compound; symmetry; case; functional; remark; f_res,min from the phonon scattering phase shifts, sharp or broad resonance [THz]
4H-SiC; P6_3mc; Ni atom occupying a C lattice site, 4H, C k site, +2 charge state, off-center Ni, resembling a vacancy–interstitial pair; r²SCAN + T-matrix; "not checked against measurements; the defect's scattering is probably a little low; a charged defect's resonance can depend on the cell's size"; 3.3